Calculated properties

Crystal  Symmetry  System  Theory  Remark  Result
YPt5Al2  I4/mmm  (100) facet, 10.2 Å thick film  DFT (PBEsol)  -  specific surface energy 1.9 J m-2
Cd5ZnS2Se4  Cm  neutral Se-on-S antisite (site 2 of 2), 36-atom cell, from the pure elements  optB88-vdW  doubtful: it includes the strain energy of another functional's geometry  ΔEf 0.4 eV
Ca2LaIr  Pnma  (001) surface, 9.8 Å film  r2SCAN meta-GGA  -  work function 2.7 eV
Pb6SSe2Te3  P3m1  substitutional bromine impurity at the selenium site (site 2 of 2), 1/8 substitution  r2SCAN meta-GGA  doubtful  substitution energy E_sub -0.1 eV
V4Pd  Fmmm  -  vdW-DF  -  density of states N(E) averaged over approximately EF ± 0.2 eV 1.237 states/eV per atom
CeRh2B2C  I4/mmm  (100) facet, 7.6 Å thick film  r2SCAN meta-GGA  -  average nearest-neighbour interatomic distance 1.887 angstrom; distance between the top and bottom atomic planes of the slab 5.715 angstrom; shortest interatomic distance d_min 1.470 angstrom
Zn4P6N12O  I-43m  substitutional gallium impurity at the zinc site, 1/8 substitution  DFT-LDA  -  calculated width of the largest electronic gap close to EF 1.749 eV; calculated HOMO-LUMO gap 0.239 eV
CaMgAgGa  F-43m  substitutional cadmium impurity at the silver site, 1/8 substitution  r²SCAN+SOC  -  density of states N(E) averaged over approximately EF ± 0.4 eV 0.383 states/eV per atom
Ga8TeSe5S2  P1  neutral gallium vacancy defect (site 3 of 8), 32-site supercell, all Δμ = 0 relative to the elemental phases  DFT-LDA  doubtful: it includes the strain energy of another functional's geometry  ΔEf 2.3 eV
TaCu5  P4/mmm  -  r2SCAN meta-GGA  -  lattice parameter a 2.730 angstrom; lattice parameter c 10.14 angstrom; calculated density 10.95 g/cc; average nearest-neighbour interatomic distance 2.523 angstrom; shortest interatomic distance d_min 2.479 angstrom
V2Pd5  C2/c  -  DFT (PBEsol)  -  density of states N(E) averaged over approximately EF ± 0.4 eV 1.058 states/eV per atom; spin polarisation in the vicinity of the Fermi level 8.24 %; arithmetic mean of the Voigt and Reuss shear moduli 64.65 GPa; aggregate Young's modulus Y (VRH) 175.8 GPa; max. atomic spin moment ms 0.404 μ_B; ν_VRH 0.359
ScSi2NbO8  I-4  neutral fluorine at an interstitial site, periodic cell with 48 atoms  HSE06 hybrid DFT  -  calculated HOMO-LUMO gap 2.015 eV; total magnetization of the cell 1 μ_B; max. atomic spin moment ms 0.560 μ_B